Computed values

Q: What does r2SCAN on r2SCAN+rVV10 geometries give for a surface Mo atom (bonded to 10 Mo, and to 2 Cl and W of the adsorbate; 0.2 Å above the adsorbate-free surface's top heavy atom) beside reacted WCl6 (split into Cl2W (on Mo) and 4 × Cl (on Mo)) on pristine Mo(110) (at a coverage of 0.89/nm²) (remark: other products may be lower)?
A: The ground-state QTAIM charge of Mo is 0.30 e and the final-state Bader charge of Mo, including the core-hole charge is -0.13 e.